## the reaction MoHOCl3* → MoOCl3* + H* on Mo(110)
r²SCAN+rVV10//rev-vdW-DF2 results
remark: this method puts whole depositions too far uphill
energy of reaction with all species adsorbed separately: -0.61 eV

## clean Cu(111), bis(ethylcyclopentadienyl)ruthenium adsorbed on a full inhibitor layer of methanethiol (bound by MeSH → CH3S* + ½ H2; 6.1 per nm²), less one molecule per cell,, 10 Pa gas pressure, 1.48 nm² cell
transition-state theory on optB88-vdW//r²SCAN+rVV10 results
remark: not checked against measurements; the inhibitors move aside, over an unknown barrier; with estimated vibrations
log10 of the equilibrium site occupancy (fraction of sites) by the intact molecule at 250 °C, neglecting reactions: -5.7

## gaseous CoOF2⁺, cation of: difluorooxocobalt
ωB97M-V//ωB97X-D3(BJ) results
remark: spin-contaminated; lacks the spin-orbit correction
spin multiplicity of the lowest electronic state: 3

## pair of neutral Fe and Pb atoms in vacuum, for the lowest-energy unrestricted determinant found
scalar-relativistic r²SCAN results
total spin squared ⟨S²⟩ at an interatomic distance of 1.4 Å: 2.57
total spin squared ⟨S²⟩ at an interatomic distance of 1.5 Å: 2.49
total spin squared ⟨S²⟩ at an interatomic distance of 1.6 Å: 2.48
total spin squared ⟨S²⟩ at an interatomic distance of 1.8 Å: 2.62
total spin squared ⟨S²⟩ at an interatomic distance of 2 Å: 2.94
total spin squared ⟨S²⟩ at an interatomic distance of 2.2 Å: 3.19

## amorphous InGaZnO4, Zn atom (bonded to 6 O; 3.89 Å from the defect) at interstitial H (charge -1; as H on metal; nearest metals In at 1.8 Å, In at 2.0 Å, Ga at 2.7 Å, Zn at 2.7 Å and Zn at 3.0 Å)
HSE06 on r²SCAN geometries results
remark: such values missed their lab check; a learned potential made the glass; usually not the lowest form at this charge; includes a lasting rearrangement of the glass; the sign means little, as η is near 1
⁶⁷Zn NQCC (C_Q): -17.1 MHz

## MeNH2 adsorbed on bare anatase TiO2(101), coverage 0.86 per nm², intact
HSE06-D3//r²SCAN+rVV10 results
adsorption energy, defined as E(adsorbate/surface) − E(surface) − E(free adsorbate): -1.46 eV

## the aqueous cleavage of the Si-N bond of Si(NH2)3-N(CH3)SiH3 (a cluster model of SiCN) by HF with H3O⁺, 3 further explicit waters, etchant at 1 mol/L, its parts already together, associative path
ωB97M-V/SMD//B3LYP-D4 results
remark: this method missed its lab check; the change with temperature is unreliable; probably overstates the barrier, as another protonated group would leave first; a lower path may exist; ωB97M-V's Si-N barriers are far below those from measured etch rates
Gibbs energy of activation at 80 °C taken as the largest increase from the reactants or any preceding minimum: 41.4 kJ mol⁻¹
log₁₀(k_TST/s⁻¹) per bond (80 °C, [preassociated etchant] = 1 M): 6.7

## amorphous oxide with a metal composition of In:Ga:Zn = 4:2:3, O atom (bonded to 4 Zn; 3.37 Å from the defect) at an O vacancy holding one H (charge -1; as H on metal; the missing O was bonded to 1 In, 1 Ga and 1 Zn; nearest metals Zn at 1.8 Å, In at 1.8 Å, In at 2.8 Å, In at 2.9 Å and Ga at 3.1 Å)
r²SCAN results
remark: not checked against measurements; a learned potential made the glass; metals trap two of the electrons, and in HSE06 such forms are almost never as stable as charge +1; without the cell's charged background, about 0.2 eV higher per unit of positive charge; with the core hole its sign may differ
O 1s XPS binding energy shift (initial-state approximation) referenced to the mean of all O sites in the defect-free film: -0.28 eV
initial-state O 1s core-level shift (CLS) from the same atom's binding energy in the pristine structure: 0.10 eV

## CH3CH(CH3)NCH2(ads) on Ni(111)
r²SCAN+rVV10//rev-vdW-DF2 results
remark: the same calculation in rev-vdW-DF2 missed its lab check
energy of adsorption (negative = exothermic): -1.68 eV
formation energy (gas-phase references: CH4, NH3, H2): 3.03 eV

## amorphous SiO2 with 4.1 OH/nm², reaction O-H* + Hf(NMe2)4 → O-Hf(NMe2)3* + HNMe2 (Hf(NMe2)4 = tetrakis(dimethylamido)hafnium) at a full inhibitor layer of methanesulfonic acid (bound by MeSO3H + OH* → CH3SO3* + H2O; 3.4 per nm²), less one molecule per cell,, 1.45 nm² surface unit cell
optB88-vdW//r²SCAN+rVV10 results
remark: not checked against measurements; an unconfirmed saddle; one patch of a glass that a learned potential made; the slab has a lower form
ΔE‡ relative to the separated reactants: -1.13 eV
barrier height measured from the adsorbed state: -0.11 eV

## stepped H-terminated 4H-SiC(0001) surface with bilayer-high steps, reaction CH3(g) + H* → CH4(g) (abstraction by a radical) at a surface C atom at a step's edge, surface cell area 2.62 nm²
HSE06-D3(BJ)//r²SCAN+rVV10 results
remark: not checked against measurements
pre-reaction adsorption energy, negative when bound: -0.19 eV
reaction energy with both reactants and products at infinite separation: -0.26 eV
E(adsorbed products) − E(separated reactants), before desorption: -0.44 eV
product desorption energy: 0.18 eV

## gas-phase ion-pair formation e⁻ + MgMeCl → MgCl⁺ + CH3⁻ + e⁻
CCSD(T)//ωB97X-D3(BJ) results
remark: not checked against measurements
thermodynamic threshold (T = 0 K): 10.39 eV

## amorphous Ta2O5 with 4.7 OH/nm², reaction C3H9OSi* + H2O → C3H10OSi + OH* at a full inhibitor layer of (dimethylamino)trimethylsilane (bound by SiMe3(NMe2) + H* → SiC3H9* + C2H7N; 3.9 per nm²), 10 Pa gas pressure, 1.27 nm² cell
transition-state theory on ωB97M-V//r²SCAN+rVV10 results
remark: r2SCAN+rVV10 missed its lab check on layers' densities and losses; one patch of a glass that a learned potential made; the slab has a lower form
Arrhenius activation energy referenced to the adsorbed state at 250 °C: 0.93 eV
log10[k(250 °C)/s⁻¹] for the adsorbed precursor state reacting: 4.4
log10 of the reverse rate constant in s⁻¹ at 250 °C: 7.5
Arrhenius desorption energy E_des of the gaseous product, T = 250 °C: 1.04 eV
log10[k_des(product) (s⁻¹)] at 250 °C: 9.6
base-10 logarithm of the reactive sticking coefficient, 250 °C: -5.8

## gas-phase dissociation AlMe2(NMe2) → AlMe2 + NMe2
r²SCAN-D4//ωB97X-D3(BJ) results
remark: not checked against measurements
bond dissociation energy (BDE) at 0 K: 3.78 eV

## Cl-terminated Si(100)-(2×1) (one Cl per dimer atom), etch step (*Si)2(*SiCl)Si• + XeF2(g) → (*Si)2(*SiCl)SiF + XeF(g) (the dangling bond taking F from XeF2), 1.18 nm² supercell
r²SCAN+rVV10 results
remark: not checked against measurements
E_rxn (non-interacting products minus non-interacting reactants): -3.22 eV
reaction energy ΔEr (free reactants to adsorbed products, desorption excluded): -3.40 eV
desorption energy of the gas-phase product: 0.18 eV

## substitutional P at a top-layer Si site of the Si-terminated TaSi2(10-12) surface
RPBE on rescaled rev-vdW-DF2 geometries results
remark: the same calculation in rev-vdW-DF2 missed its lab check on pure metals
substitution energy of P for Si (P referenced to gas-phase PH3 minus 3/2 H2, Si to solid Si): -0.66 eV
segregation energy E_seg with respect to the same type of site at a depth of 4.2 Å (negative if this site is favoured): -0.76 eV

## solid Hf(C14H18Si2)(NEt2)2 (C14H18Si2 has SMILES C[Si]1(C)c2ccc[c-]2[Si](C)(C)c2ccc[c-]21), P21/c molecular solid, 4 f.u. in each primitive cell, hypothetical packing borrowed from the analogous zirconium compound
PBE0-D4//rev-vdW-DF2 results
remark: the same calculation in rev-vdW-DF2 missed its lab check on differences between like compounds
static energy of sublimation ΔE_sub, phonons and molecular vibrations excluded: 119.3 kJ mol⁻¹
heat of sublimation at 298 K (approximated as static energy − 2RT): 114.4 kJ mol⁻¹
D4 contribution to ΔE_sub (static): 146.2 kJ mol⁻¹

## HCN(ads) → CN(ads) + H(ads) on Si-terminated Mo5Si3(110)
harmonic transition-state theory on RPBE//rev-vdW-DF2 results
remark: a much lower path may exist
log₁₀ of the forward rate constant kf (s⁻¹) at 200 °C: 5.4
log₁₀ of the forward rate constant kf (s⁻¹) at 300 °C: 6.8
log₁₀ of the forward rate constant kf (s⁻¹) at 400 °C: 7.9
log10 of the reverse rate coefficient in s⁻¹ per surface site at 300 °C, for unit coverages of the reacting species: 2.4
log10 of the reaction probability per gas-surface collision at 300 °C: -2.9

## M-phase (P21/c) HfO2 (-111) film with 5 layers of metal ions and vacuum on both sides, NH groups replacing surface oxygen one for one, 2 per 44 Å² on each face
r²SCAN on r²SCAN+rVV10 geometries results
remark: not checked against measurements
surface energy γ (mean of both faces, relative to the crystal and free NH3 and H2O at 0 K): 2.00 J m-2
E − E_ref (ref.: bulk monoclinic P21/c with isolated NH3 and H2O at 0 K): 543.2 meV per cation
reaction energy ΔE per replacement of O with NH on the pristine film, consuming NH3 and releasing H2O (negative if favourable): 0.999 eV

## polar orthorhombic (Pca21) ZrO2 with Sn on 3.12% of the cation sites, 0 GPa, Zr31SnO64 quasirandom supercell, single configuration
r²SCAN results
remark: not checked against measurements
lattice parameter a: 5.290 angstrom
cell parameter b: 5.070 angstrom
c lattice parameter: 5.098 angstrom

## CoAl (space group Pm-3m), B migration by the interstitial mechanism, under 1 bar each of B2H6 and H2, as if the solution stayed dilute and no compound formed
RPBE + harmonic transition-state theory on rescaled r²SCAN geometries and vibrations results
remark: not checked against measurements; run without spin, though r2SCAN would give the crystal moments
log₁₀ of the permeability Φ (atoms m⁻¹ s⁻¹) at 100 °C: -20.8
log₁₀ of the permeability Φ (atoms m⁻¹ s⁻¹) at 400 °C: 0.8
log₁₀ of the permeability Φ (atoms m⁻¹ s⁻¹) at 800 °C: 10.9

## [In(NO3)(H2O)5]2+ (solvent: water), octahedral, singlet, ligand bound by 1 O; ligand, in any protonation state: nitrate
B3LYP-D4/C-PCM with no outer waters results
highest harmonic vibrational frequency: 3787 cm⁻¹

## chlorine-passivated silicon (001) surface with 2×1 periodicity, reaction PH3(g) + Cl* → PH2* + HCl(g) (exchange with a surface group; the two bonds swap partners) at a surface Ge atom next to Si, surface cell area 2.36 nm²
rev-vdW-DF2//r²SCAN+rVV10 results
remark: not checked against measurements
pre-reaction adsorption energy, negative when bound: -0.13 eV
reaction energy with both reactants and products at infinite separation: 0.17 eV
E(adsorbed products) − E(separated reactants), before desorption: 0.46 eV

## the gas-phase dissociative electron attachment e⁻ + BCl3(thf) → BCl3⁻ + THF, thf: tetrahydrofuran
B2GP-PLYP-D3(BJ)//ωB97X-D3(BJ) results
remark: not checked against measurements
thermodynamic threshold (T = 0 K): 0.30 eV